First-principles data

| Crystal | Space group | Functional | Result |
|---|---|---|---|
| CoRh3Ga4 | P4/mmm | DFT (r2SCAN) | magnetisation μ$_{0M}$ 0.12 T; spin polarization ratio at the Fermi level 31 % |
| AlZnY$_3$ | Cmcm | DFT (r2SCAN) | plasma frequency 1.74 eV; √⟨v_F²⟩ 2.15 ×10⁵ m/s; ρ$_0$ × λ 39.5 ×10⁻¹⁶ Ω m²; minimum unscreened plasma frequency 1.51 eV; largest principal value of ω$_p$ 2.02 eV; product of bulk resistivity and mean free path (ρ$_{0λ}$) along the optimal axis 32.8 ×10⁻¹⁶ Ω m² |
| Co$_2$SiP$_4$O$_{14}$ | C2/c | r2SCAN+U | bulk modulus B 74 GPa |
| La2FeRuAs2O2 | P-4m2 | hybrid DFT (HSE06) | theoretical VBM–CBM gap 0.00 eV |
| SrAgZnGe2 | I-4m2 | DFT (r2SCAN) | electric field gradient V$_{zz}$ at Sr 1.48 ×10²¹ V/m²; electric field gradient asymmetry η at the strontium nucleus 0.00; size of the Sr NMR quadrupolar coupling C$_Q$ 10.9 MHz; highest nuclear quadrupole resonance frequency of strontium 1.82 MHz; electric field gradient V$_{zz}$ at Ag -4.02 ×10²¹ V/m²; electric field gradient asymmetry η at the silver nucleus 0.00 |
| In$_4$LaSr | F-43m | DFT (r2SCAN) | spectral reflectance R(λ) at 450 nm 61 %; spectral reflectance R(λ) at 550 nm 54 %; spectral reflectance R(λ) at 633 nm 57 %; spectral reflectance R(λ) at 650 nm 59 % |
| Sn$_2$AgCa | P4/mmm | DFT (r2SCAN) | spectral reflectance R(λ) at 450 nm 68 %; spectral reflectance R(λ) at 550 nm 71 %; spectral reflectance R(λ) at 633 nm 71 %; spectral reflectance R(λ) at 650 nm 72 % |
| C$_{32}$H$_{26}$N$_2$O$_{12}$ | P-1 | r2SCAN+rVV10 shifted to the HSE06 gap | refractive index at 589 nm for light polarized at 39° to a 1.16; refractive index at 589 nm for light polarized at 52° to a 2.02; refractive index at 47° from [001] at a wavelength of 589 nm 2.17 |
| AlGa$_2$Rh$_5$ | Pbam | DFT (r2SCAN) | Rh 4d PDOS per atom integrated over occupied states 8.3; rhodium 4d band centre (filled states only, Fermi level at zero) -2.59 eV; Ga 4s PDOS per atom integrated over occupied states 1.1; gallium 4s band centre (filled states only, Fermi level at zero) -7.42 eV; Ga 4p PDOS per atom integrated over occupied states 2.1; gallium 4p band centre (filled states only, Fermi level at zero) -4.00 eV |
| Cd$_3$AgPd$_2$ | P4/mmm | DFT (r2SCAN) | CIE L* 83; a* 4; CIELAB b* (+ yellow, − blue) 18; CIE 1976 a,b chroma 19 |
| C$_4$H$_7$BF$_2$N$_2$O$_2$ | P2$_1$/c | r2SCAN+rVV10 | average C Bader charge 0.67 e; average H Bader charge 0.09 e; average B Bader charge 2.48 e; average O Bader charge -1.12 e; average N Bader charge -0.91 e; average F Bader charge -0.86 e |
| Rb6Pd3Br4Cl8 | Amm2 | r2SCAN+rVV10 | average volume of rubidium atoms by Bader partitioning 27.0 Å³; average volume of palladium atoms by Bader partitioning 22.9 Å³; average volume of bromine atoms by Bader partitioning 37.7 Å³; average volume of chlorine atoms by Bader partitioning 31.5 Å³ |